r2SCAN run on PbYO₂Cl (No. 107) finished: static dielectric constant = 24.8
HSE06 run on CuBO₂ (No. 9) finished: static dielectric constant = 4.3